Simulation summary

| Crystal | Symmetry | Method | Result |
|---|---|---|---|
| W2Al | I4/mmm, tetragonal | MACE-MPA-0 (machine-learned potential) | elastic stiffness constant C44 79.36 GPa; Voigt-Reuss-Hill Poisson ratio ν_VRH 0.338; aggregate compressional wave velocity VP 5.076 km/s; aggregate shear-wave velocity VS 2.508 km/s; θD from elastic constants 336.6 K |
| Zn5Hg3S8 | P3m1, trigonal | Stillinger-Weber (force field) | elastic stiffness constant C44 22.09 GPa; Voigt-Reuss-Hill Poisson ratio ν_VRH 0.356; aggregate compressional wave velocity VP 4.651 km/s; aggregate shear-wave velocity VS 2.200 km/s; θD from elastic constants 264.3 K |
| InGa3Sb2As2 | R3m | PET-OMat-S (machine-learned potential) | elastic stiffness constant C44 24.62 GPa; Voigt-Reuss-Hill Poisson ratio ν_VRH 0.255; hardness (Vickers, empirical estimate) 4.234 GPa; aggregate compressional wave velocity VP 4.032 km/s; aggregate shear-wave velocity VS 2.312 km/s; θD from elastic constants 250.7 K |
| CrFe4Pt | F-43m, cubic | DFT-HSE06 | elastic stiffness constant C44 74.34 GPa; maximum spin magnetic moment on a single atom 3.800 μB; Voigt-Reuss-Hill Poisson ratio ν_VRH 0.278; aggregate compressional wave velocity VP 5.137 km/s; aggregate shear-wave velocity VS 2.851 km/s; θD from elastic constants 394.4 K |
| ScPdAs | F-43m | WC | elastic stiffness constant C44 59.44 GPa; Voigt-Reuss-Hill Poisson ratio ν_VRH 0.341; aggregate compressional wave velocity VP 5.120 km/s; aggregate shear-wave velocity VS 2.514 km/s; θD from elastic constants 317.3 K |
| Hg7S2Se2Te3 | R3m, rhombohedral | Stillinger-Weber (force field) | elastic stiffness constant C44 15.69 GPa; Voigt-Reuss-Hill Poisson ratio ν_VRH 0.351; aggregate compressional wave velocity VP 2.963 km/s; aggregate shear-wave velocity VS 1.420 km/s; θD from elastic constants 154.1 K |
| CaTaIr2Al | I-4m2, tetragonal | PET-OMat-S (machine-learned potential) | elastic stiffness constant C44 37.51 GPa; Voigt-Reuss-Hill Poisson ratio ν_VRH 0.362; aggregate compressional wave velocity VP 4.209 km/s; aggregate shear-wave velocity VS 1.958 km/s; θD from elastic constants 243.8 K |
| Ca4Ag | I4/m, tetragonal | PET-OMAD-S (machine-learned potential) | elastic stiffness constant C44 11.61 GPa; Voigt-Reuss-Hill Poisson ratio ν_VRH 0.271; aggregate compressional wave velocity VP 3.867 km/s; aggregate shear-wave velocity VS 2.168 km/s; θD from elastic constants 222.0 K |
| Sr7CaN4 | R3m, rhombohedral | DFT-PBEsol | elastic stiffness constant C44 2.51 GPa; Voigt-Reuss-Hill Poisson ratio ν_VRH 0.320 |
| Sr4PtAu | P4/mmm, tetragonal | MACE-MPA-0 (machine-learned potential) | elastic stiffness constant C44 5.60 GPa; Voigt-Reuss-Hill Poisson ratio ν_VRH 0.322; aggregate compressional wave velocity VP 2.768 km/s; aggregate shear-wave velocity VS 1.417 km/s; θD from elastic constants 143.6 K |
| NbRh2 | P63/mmc, hexagonal | SevenNet-0 (machine-learned potential) | elastic stiffness constant C44 13.58 GPa; Voigt-Reuss-Hill Poisson ratio ν_VRH 0.448; aggregate compressional wave velocity VP 4.946 km/s; aggregate shear-wave velocity VS 1.514 km/s; θD from elastic constants 205.6 K |
| Ca4GeS5 | I4 | PET-OMAD-S (machine-learned potential) | elastic stiffness constant C44 26.64 GPa; Voigt-Reuss-Hill Poisson ratio ν_VRH 0.233; aggregate compressional wave velocity VP 5.984 km/s; aggregate shear-wave velocity VS 3.530 km/s; θD from elastic constants 415.7 K |